{"formula": "rock-salt PbS", "case": "Ag substitutional on Pb", "xc": "r2SCAN+rVV10", "Bader charge of the Ag atom (defect charge -1) [e]": 0.42}